First-principles data

Compound; Symmetry; System; Functional; Remark; Result
hexagonal La3Pt2NiSn3(10-10); P-62m, no. 189; 13.1 Å film; HSE; doubtful: it includes the strain energy of another functional's geometry; γ_surf 1.15 J/m2
orthorhombic HfNb11(010); Cmmm, no. 65; 20.9 Å film; r²SCAN; -; "average distance from each atom to its closest neighbor 2.802 Å; slab thickness d between the centres of the outermost atoms 18.65 Å; shortest interatomic distance 2.740 Å"
tetragonal TiNbMoZn; P4mm, no. 99; -; GGA-PBEsol; -; theoretical VBM–CBM gap 0.00 eV
orthorhombic TiV2WN2; Imm2, no. 44; -; r²SCAN+SOC; -; near-Fermi-level density of states (DOS, window half-width ≈ 0.2 eV) 0.721 states/eV per atom